DFT results

We ran HSE06 on Cu2K4RaRb5Sb4 (space group Cm) (middle pair) (remark: doubtful: a hybrid seldom loses a moment, so this one has probably kept a false state from its start) and found that its calculated widest gap near the Fermi level is 1.189 eV, its net spin moment of the cell is 0.000 μB and its largest spin moment on one atom is 0.000 μB.
When substitutional Se on the S site (site 2 of 3) in a sheet of ordered WS1.5Te0.5 (16.7% Se doping) is calculated with HSE06, the calculated widest gap near the Fermi level is 2.090 eV and the calculated gap between filled and empty levels is 2.090 eV.
We ran r2SCAN-L on substitutional W on the Ti site in tetragonal dimagnesium titanate (substituted fraction x = 1/4) and found that its calculated widest gap near the Fermi level is 2.781 eV and its calculated gap between filled and empty levels is 0.407 eV.
When substitutional C on the As site (site 5 of 8) in ordered In0.25Ga0.375Al0.375As (space group R3m) (12.5% C doping) is calculated with r2SCAN-L, the calculated widest gap near the Fermi level is 0.467 eV and the calculated gap between filled and empty levels is 0.000 eV.
When ScRa2SbO6 (space group Fm-3m) is calculated with DD-RSH-CAM, the calculated widest gap near the Fermi level is 6.537 eV and the calculated gap between filled and empty levels is 6.537 eV.
We ran HSE06 on Sn substituting for As (site 1 of 4) in InGa3P2As2 (space group R3m) (1 in 12) and found that its calculated widest gap near the Fermi level is 0.690 eV and its calculated gap between filled and empty levels is 0.000 eV.
When lanthanum pyrosilicate (La2Si2O7) (space group P1) is calculated with HSE06, the calculated widest gap near the Fermi level is 6.178 eV and the calculated gap between filled and empty levels is 6.178 eV.
When InFeB2O6 (space group R-3) is calculated with HSE06 (remark: not the ground state), the calculated widest gap near the Fermi level is 3.570 eV, the calculated gap between filled and empty levels is 3.570 eV and the largest spin moment on one atom is 4.248 μB.